Simulation summary

Crystal; Symmetry; System; Functional; Remark; Surface energy γ [J m-2]
(001)-oriented BeTl2GeTe4 surface; I-42m, #121; 16.4 Å film; PBEsol; -; 0.56
(111)-oriented YbIn3 surface; Pm-3m, #221; 5.3 Å film; HSE06; doubtful: it includes the strain energy of another functional's geometry; 0.61
(100)-oriented Zr4NbN4 surface; I4/m, #87; 3.5 Å film; vdW-DF3-opt1; doubtful: it includes the strain energy of another functional's geometry; 2.40
MnFe2CoNi2; P4mm; (110) surface, 5.2 Å film; HSE06; doubtful: it includes the strain energy of another functional's geometry; 1.20
(100)-oriented V2O3 surface; C2/m, #12; 9.9 Å film; HISS; doubtful: it includes the strain energy of another functional's geometry; 1.54
(100)-oriented MgZrSb surface; P4/nmm, #129; 10.8 Å film; SevenNet-0 (machine-learned potential); -; 0.76
(010)-oriented ordered In0.6Al0.4P0.6Sb0.4 surface; Cm, #8; 8.4 Å film; HSEsol; doubtful: it includes the strain energy of another functional's geometry; 0.64
(110)-oriented Ti4CoPd surface; P4/mmm, #123; 8.5 Å film; r2SCAN; -; 2.08
(11-20)-oriented BeZn2Te3 surface; P3m1, #156; 4.2 Å film; HSE06; -; 0.22
(100)-oriented Pd2PtSn2 surface; Cmc21, #36; 4.3 Å film; PBEsol; -; 1.21
Sr3IrN3; P63/m; (0001) surface, 7.9 Å film; r2SCAN; -; 0.73
KGaPo2; I4/mcm; (101) surface, 5.5 Å film; r2SCAN; -; 0.15
(001)-oriented ordered Zr0.5Ti0.5O2 surface; C2/m, #12; 14.4 Å film; r2SCAN; -; 1.39
(100)-oriented Ag7Cu surface; Cmmm, #65; 7.8 Å film; r2SCAN; -; 1.08
ZrNbNiP; P21/m; (010) surface, 7.1 Å film; PET-OMat-S (machine-learned potential); -; 2.14
RhGa4; P-421c; (001) surface, 13.0 Å film; SCAN; doubtful: it includes the strain energy of another functional's geometry; 1.12
(110)-oriented Mn2FeAl3 surface; P4/mmm, #123; 8.0 Å film; r2SCAN; doubtful: it includes the strain energy of another functional's geometry; 1.71
(100)-oriented BaAu2BiSb surface; P4/nmm, #129; 4.9 Å film; HSE06; doubtful: it includes the strain energy of another functional's geometry; 0.47
(101)-oriented ZrAu surface; P4/mmm, #123; 9.8 Å film; LDA; doubtful: it includes the strain energy of another functional's geometry; 1.70
(100)-oriented NaLiTe surface; P4/nmm, #129; 11.2 Å film; PBEsol; -; 0.43
(110)-oriented Co2CuAl2 surface; I4/mmm, #139; 8.0 Å film; vdW-DF2; doubtful: it includes the strain energy of another functional's geometry; 1.15
LaNiCuSi2; I-4m2; (100) surface, 4.1 Å film; AM05; doubtful: it includes the strain energy of another functional's geometry; 1.72
(101)-oriented Fe3Pt2Pd surface; P4/mmm, #123; 10.4 Å film; HISS; doubtful: it includes the strain energy of another functional's geometry; 1.81
(010)-oriented Na2Cu2CrTe4 surface; C2/m, #12; 7.9 Å film; MACE-MPA-0 (machine-learned potential); -; 0.35
(100)-oriented Ce2Pd2Pb surface; P4/mbm, #127; 7.8 Å film; HSE06; doubtful: it includes the strain energy of another functional's geometry; 1.25
(001)-oriented Ba8AuIn2 surface; C2/m, #12; 22.7 Å film; PBEsol; -; 0.52
SrCuNiP2; I-4m2; (100) surface, 8.0 Å film; r2SCAN; -; 1.07
(10-10)-oriented RuCoCu surface; P-3m1, #164; 6.7 Å film; r2SCAN; doubtful: it includes the strain energy of another functional's geometry; 2.30
(010)-oriented La3Bi7 surface; Cmmm, #65; 13.1 Å film; HISS; doubtful: it includes the strain energy of another functional's geometry; 0.51
(110)-oriented chalcopyrite BeGeAs2 surface; -; 3.8 Å film; HSE06; -; 0.72
(11-20)-oriented CrAlF6 surface; R-3, #148; 9.9 Å film; r2SCAN+rVV10; doubtful: it includes the strain energy of another functional's geometry; 1.17
Ba2NF; R-3m; (10-10) surface, 10.2 Å film; LDA; doubtful: it includes the strain energy of another functional's geometry; 1.08